WC gives a (100) thin film of NbMo (about 8 Å thick, with Re for the outermost Mo) a work function of 3.53 eV.